TlFeF4 (C2/c, no. 15) / r²SCAN+U shifted to the HSE06 gap / refractive index (589 nm, 37° from c): 1.80 / index of refraction along b at a wavelength of 589 nm: 1.82 / n (λ = 589 nm, E at 17° to a): 1.83